compound; symmetry; system; theory; ground-state partial charge on scandium from Bader analysis [e]
ceria (CeO2); Fm-3m; Sc_Ce–V_O, charge +1, atom: Sc with 7 O at 2.12 to 2.27 Å, part of the defect; r²SCAN; 2.12
HfZrO4; Pc; Sc_Hf–Y_Zr, polar orthorhombic phase, Hf and Zr in alternate (001) planes, charge 0, atom: Sc with 7 O at 2.08 to 2.26 Å, part of the defect; r²SCAN; 2.11